First-principles data

formula; space group; functional; position of the main maximum of −Im(1/ε) in TD-DFT [eV]
monoclinic barium iridate; C2/m, monoclinic; time-dependent r2SCAN; 28.3
orthorhombic Ba4FeIrO8; Cmmm, orthorhombic; time-dependent r2SCAN; 28.1
L21 Co2MnSb; -; time-dependent r2SCAN; 20.5
tetragonal Zr5Al3; I4/mcm, tetragonal; time-dependent r2SCAN; 16.3